HISS gives a vacant O site near the interface of the HfO2/SiO2 stack on the (110) face of Si (0.1 Å into the amorphous HfO2 from interface 2, the first interface of SiO2 with HfO2, at a site bonded to 2 Hf + 1 Si) (remark: one site in one model; shallow levels aren't counted; a nearby site is lower; a lower state of another sort isn't counted; a lower structure may be missing) an equilibrium charge state at E_F = E_VBM of Si of 2 e and a q at E_F = E_CBM of Si of 0.00 e.
TASK gives a regular Si-Si bond with added 2 Cl near the interface of nitrided SiO2 on Si(001) (1.2 Å into the Si from interface 1) (remark: one site in one model; shallow levels aren't counted; the passivant doesn't stay bonded at the defect; the defect moves or rebonds away from this site) an equilibrium charge state at E_F = E_VBM of Si of 0.00 e and a q at E_F = E_CBM of Si of -2 e.
TASK gives interstitial Si near the interface of Si4O5N2 on Si(001) (d = 1.6 Å into Si from interface 1, 5-fold Si coordination for q = +2, 4-fold for q = -1) (remark: one site in one model; shallow levels aren't counted; the defect moves or rebonds away from this site) an equilibrium charge state at E_F = E_VBM of Si of 1 e and a q at E_F = E_CBM of Si of 0.00 e.
HSE06 predicts that a vacant O site near the interface of the Hf0.5Zr0.5O2/SiO2 stack on the (001) face of Si (2.7 Å into the amorphous SiO2 from interface 2, the first interface of SiO2 with Hf0.5Zr0.5O2, at a site bonded to 2 Si) (remark: one site in one model; shallow levels aren't counted) has an equilibrium charge state at E_F = E_VBM of Si of 2 e and a q at E_F = E_CBM of Si of 0.00 e.
TASK gives a Si dangling bond (backed by three Si, a centre of the Pb family) with N in place of the Si near the interface of Si2N2O on (001)-oriented Si (0.9 Å deep in Si, measured from interface 1) (remark: one site in one model; shallow levels aren't counted; the defect moves or rebonds away from this site) an equilibrium charge state at E_F = E_VBM of Si of 2 e and a q at E_F = E_CBM of Si of -1 e.
TASK gives V_N defect in the interface region of Si3N4 on Si(001) (in the amorphous Si3N4, 2.1 Å away from interface 1) (remark: one site in one model; shallow levels aren't counted; a lower state of another sort isn't counted) an equilibrium charge state at E_F = E_VBM of Si of 1 e and a q at E_F = E_CBM of Si of 0.00 e.
HISS gives a Si vacancy with added H near the interface of HfO2 on Si(001) (3.1 Å into the Si from interface 1, the upper (001) face of Si against HfO2) (remark: one site in one model; shallow levels aren't counted; the passivant doesn't stay bonded at the defect; includes a wider rearrangement of the stack; its rebonding leaves an atom further out short of a bond; the defect moves or rebonds away from this site; its depth differs with its charge) an equilibrium charge state at E_F = E_VBM of Si of 3 e and a q at E_F = E_CBM of Si of -1 e.